First-principles data

- scandium thiophosphate (ScPS₄) [No. 14]: r2SCAN+rVV10 bulk over shear modulus 1.75, longitudinal sound speed 4.24 km/s, transverse sound speed 2.42 km/s, mean sound speed 2.69 km/s, Debye temperature 286 K, minimum lattice thermal conductivity 0.65 W/(m K)
- Y₂Zr₃Zn₂ [No. 160]: r2SCAN (remark: metallic, and in good metals electrons carry most of the heat) bulk over shear modulus 1.93, longitudinal sound speed 4.62 km/s, transverse sound speed 2.56 km/s, mean sound speed 2.85 km/s, Debye temperature 299 K, minimum lattice thermal conductivity 0.67 W/(m K)
- LiBa₄Sb₃O₁₂ [No. 229]: r2SCAN bulk over shear modulus 1.49, longitudinal sound speed 5.83 km/s, transverse sound speed 3.47 km/s, mean sound speed 3.84 km/s, Debye temperature 474 K, minimum lattice thermal conductivity 1.2 W/(m K)
- anti-bixbyite magnesium nitride: r2SCAN bulk over shear modulus 1.39, longitudinal sound speed 9.23 km/s, transverse sound speed 5.59 km/s, mean sound speed 6.18 km/s, Debye temperature 798 K, minimum lattice thermal conductivity 2.1 W/(m K)